Computed values

We ran PET-OMAD-S (machine-learned potential) on ZrI5 [Cmcm] (remark: doubtful: it includes the strain energy of another functional's geometry) and found that its formation energy is -0.81 eV per atom. When zinc-blende ZnSe [F$\bar{4}$3m, #216] is calculated with rSCAN, the formation energy is -0.84 eV per atom. In the lab, it shows a formation enthalpy of -163 kJ/mol (298 K). We ran PET-OMat-S (machine-learned potential) on Hg$_3$Sb [Pmmm, #47] and found that its formation energy is 0.08 eV per atom. We ran r²SCAN on ordered AlP$_{0.5}$As$_{0.5}$ [Cm, #8] and found that its formation energy is -0.68 eV per atom. We ran RPBE on GeSiO4 [Cc] (remark: doubtful: it includes the strain energy of another functional's geometry) and found that its formation energy is -2.07 eV per atom. We ran PET-OMat-S+D3(BJ) (machine-learned potential) on ordered In$_{0.5}$Ga$_{0.5}$Te [P$\bar{3}$m1, #164] and found that its formation energy is -0.28 eV per atom. When PbSnO$_2$Se [P4/mmm, #123] is calculated with GGA-PBEsol, the formation energy is -0.83 eV per atom. When Ac$_2$ZnSn [Fm$\bar{3}$m, #225] is calculated with DFT-LDA, the formation energy is -0.44 eV per atom. We ran PET-MAD-S 1.6 (machine-learned potential) on TiTa [Cmmm, #65] (remark: doubtful: it relaxed to a cell whose proportions differ from the given one's by over 8%) and found that its formation energy is 0.06 eV per atom. We ran DFT-LDA on PtNiSi2 [Pmn21] (remark: doubtful: it includes the strain energy of another functional's geometry) and found that its formation energy is -0.63 eV per atom. We ran PBE+D3(BJ) on CdHg3Br8 [P-42m] and found that its formation energy is -0.72 eV per atom. We ran PBE+D3(BJ) on VPtSe4 [P-3m1] and found that its formation energy is -0.48 eV per atom.